Simulation summary

[r2SCAN ΔSCF on r2SCAN+rVV10 geometries] α-cristobalite SiO2(101) with 4.9 Q³ silanols/nm², O atom (in C6H18HfMgN3O; bonded to Hf and Mg; accepting an H bond from O) of the adsorbed product of the step Mg-O-H* + Hf(NMe2)4 → Mg-O-Hf(NMe2)3* + HNMe2 (earlier: MgCp2 binds at O-H and loses Cp as CpH, then H2O replaces the grafted group's Cp with OH, releasing CpH), adsorbate coverage of 0.61 per nm² (remark: its lab check passed, but had no case like this; the product may have lower forms): BE(O 1s) relative to E_vac of the surface prior to adsorption (single-line experimental calibration) = 535.37 eV, O 1s binding energy shift relative to the substrate peak = -2.61 eV, initial-state O 1s chemical shift referenced to the substrate signal = -1.54 eV, final-state contribution to the O 1s core-level shift relative to the substrate peak = -1.07 eV
[r2SCAN ΔSCF on r2SCAN+rVV10 geometries] hydroxylated monoclinic HfO2(001), with 7.6 bridging OH per nm², surface O atom (bonded to 2 Hf, and to Si of the adsorbate; level with the adsorbate-free surface's top heavy atom) beside the adsorbed product of the step O-H* + SiMe3(NMe2) → O-SiMe3* + HNMe2, coverage 0.95 per nm² (remark: its lab check passed, but had no case like this; the product may have lower forms): BE(O 1s) relative to E_vac of the surface prior to adsorption (single-line experimental calibration) = 535.70 eV, O 1s binding energy shift relative to the substrate peak = 0.40 eV, initial-state O 1s chemical shift referenced to the substrate signal = -0.21 eV, final-state contribution to the O 1s core-level shift relative to the substrate peak = 0.61 eV